First-principles data

According to PBE+D3(BJ), a two-dimensional structure of rhombohedral TiPS3 (R-3) (1-layer-thick film) has a cleavage energy E_cl of 0.44 J/m^2.
According to SevenNet-0 (machine-learned potential), rhombohedral InCu3O2 (R-3m) (remark: doubtful: it relaxed to a cell whose proportions differ from the given one's by over 8%) has a VRH shear modulus G of 14.80 GPa, an E_VRH of 41.69 GPa, a C11 of 100.7 GPa, a C12 of 57.68 GPa, a C13 of 61.30 GPa and a C33 of 132.1 GPa.
According to r2SCAN, an As-on-Te substitution (site 2 of 5) in monoclinic SnGeSb2Te5 (Cm) (substituted fraction x = 1/20) has a substitutional energy of 0.92 eV.
According to PBEsol, neutral Ti on the Ga site in L10 TiGa (32 atoms/cell) has a mean density of states in a window of roughly ±0.4 eV centred on E_F of 0.826 states/eV per atom.
At the PBE level, tetragonal NiCuAl2(110) surface (P4/mmm) (thickness t = 8.3 Å) shows a surface energy σ of 1.28 J/m^2.
According to r²SCAN+rVV10, a Ge-on-Ga substitution (site 2 of 3) in orthorhombic Y2CuGa8 (Cmmm) (substituted fraction x = 1/24) has a mean density of states in a window of roughly ±0.4 eV centred on E_F of 0.334 states/eV per atom.
At the r2SCAN level, IrCoGeSi (P21) shows a minimum distance between any two atoms of 2.289 Å.
At the PBE+D3(BJ) level, In4P3N (P-43m) (remark: doubtful) shows a mean density of states in a window of roughly ±0.4 eV centred on E_F of 0.058 states/eV per atom.
According to r2SCAN, Mg substituting for In in zinc-blende InSb (F-43m) (1 in 16) has a calculated largest spacing between adjacent energy levels near the Fermi level of 0.202 eV and a calculated energy of the lowest unoccupied state relative to the highest occupied state of 0.000 eV. Experiment gives undoped InSb (zincblende, F-43m) a band gap of 0.17 eV (300 K).
At the SevenNet-l3i5 (machine-learned potential) level, monoclinic Ti3CN2 (C2/m) shows a bulk elastic modulus of 258 GPa.
According to PBE+D3(BJ), neutral Se on the W site in trigonal ordered W0.5Mo0.5S0.5Se1.5 (P3m1) (biaxially strained by -2% in the (0001) plane, supercell of 24 atoms, pure-element chemical potentials) has an E_form of 5.71 eV.
According to HSE06, orthorhombic Al3P2As(100) surface (Imm2) (thickness t = 7.8 Å) has an E_vac − E_CBM of 4.12 eV.
At the PW91 level, a P-on-C substitution in hexagonal ZrTi2C (P63/mmc) (x_P = 25%) shows a mean density of states in a window of roughly ±0.4 eV centred on E_F of 0.905 states/eV per atom.
At the PBEsol level, rhombohedral Ga2NAs(11-20) surface (R3m) (thickness t = 5.4 Å) shows an average distance from each atom to its closest neighbor of 2.041 Å, a film thickness (nucleus to nucleus) of 4.531 Å and a minimum distance between any two atoms of 1.869 Å.
According to LAK, a neutral vacant Mo site (site 1 of 2) in hexagonal TiMo3S8 (P-6m2) (36 atoms/cell) has a mean density of states in a window of roughly ±0.4 eV centred on E_F of 0.328 states/eV per atom.
At the PBE level, trigonal ordered Cd0.5Zn0.5Se0.5Te0.5(11-20) surface (P3m1) (thickness t = 6.4 Å) shows an E_vac − E_CBM of 3.68 eV.
According to GLLB-SC, a two-dimensional structure of orthorhombic BN (boron nitride) (Fmm2) (number of layers: 2) has a conduction-band effective mass of 0.50 m0.
At the PBE level, monoclinic Au3In2Bi(010) surface (C2/m) (thickness t = 10.8 Å) shows an electron work function of 4.10 eV.
According to PBE, the (11-20) surface of HgZnS2 (P3m1) (3.9 Å film) has a surface energy σ of 0.15 J/m^2.
According to PBE, rutile titanium dioxide(100) surface (P42/mnm) (thickness t = 11.6 Å) has an E_vac − E_CBM of 5.58 eV. In the lab, TiO2 (rutile, P42/mnm) shows an electron affinity of 3.9 eV (approximate).
At the PBEsol level, a two-dimensional structure of Zr3Se4S2 (remark: doubtful: the cell and its end members may not have kept one structure) shows a mixing energy relative to isostructural ZrSe2 and ZrS2 sheets of -0.293 meV atom⁻¹.
At the rev-vdW-DF2 level, a neutral vacant Mo site (site 1 of 2) in orthorhombic NbWMo2S8 (Pmm2) (24-atom cell, chemical potentials of the pure elements) shows an E_form of 6.51 eV.
According to PBEsol, a Sb-on-Si substitution in thortveitite (scandium disilicate) (substituted fraction x = 1/6) (remark: doubtful: it includes the strain energy of another functional's geometry) has a substitutional energy of 7.03 eV.
At the LDA level, a sheet of CdSnGe2Te2 (R3m) (2 layers) (remark: doubtful) shows an electron work function of 5.70 eV.